Task: estimate the DFT (r2SCAN) result for Nb$_{4}$Zn (Fmmm) (on the lattice of Nb4Au).
Answer: mean nearest-neighbour (NN) spacing 2.794 Å and avg. NN distance at the Zn site (14 neighbors) 2.996 Å

Q: What does SevenNet-l3i5 (machine-learned potential) give for MgY2HfO6 (R3)?
A: The arithmetic mean of the Voigt and Reuss shear moduli is 64.54 GPa, the VRH-averaged elastic modulus E is 165.8 GPa, the C$_{11}$ is 259.2 GPa, the C$_{12}$ is 122.9 GPa, the C$_{13}$ is 73.02 GPa and the C$_{33}$ is 156.9 GPa.